At the PBEsol+D3(BJ) level, the (101) facet of cadmium monoxide (I4/m, #87) (10.4 Å thick) shows a VBM depth below vacuum of 5.72 eV.
At the vdW-DF3-opt2 level, the (11-20) surface of SrHOCl (P63mc) (10.3 Å film) shows a VBM depth below vacuum of 6.15 eV.
According to HSE06+D3(BJ), a sheet of In2S3 (Pbam) (1 layer) has a VBM depth below vacuum of 7.07 eV.
At the LDA level, the (100) facet of MgPb4Se5 (C2/m, #12) (6.1 Å thick) shows a VBM depth below vacuum of 4.84 eV.
At the LDA level, the (100) facet of KSTl (P2_1/m, #11) (11.1 Å thick) shows a VBM depth below vacuum of 3.67 eV.
According to HISS, the (0001) facet of Ag3Te (P6_3/mmc, #194) (4.7 Å thick) has a VBM depth below vacuum of 4.30 eV.
According to GGA-PBEsol, the (11-20) facet of K4Sb2Zn (R-3m, #166) (8.9 Å thick) has a VBM depth below vacuum of 3.07 eV.
According to HISS+SOC, the (110) facet of OSY (Cmce, #64) (10.2 Å thick) has a VBM depth below vacuum of 5.04 eV.
At the N12 level, the (101) facet of CaCoF4 (I4_1/a, #88) (9.4 Å thick) shows a VBM depth below vacuum of 4.69 eV.
According to r2SCAN+D3(BJ), a nanosheet of gallium(I) chloride (C2/m, #12) (3-layer stack) has a VBM depth below vacuum of 4.84 eV.
According to HSE, the (11-20) surface of CdGaAsS (R3m) (8.1 Å film) has a VBM depth below vacuum of 5.98 eV.
According to optB86b-vdW, the (11-20) surface of Pb2SnSeTe2 (P3m1) (6.7 Å film) has a VBM depth below vacuum of 4.74 eV.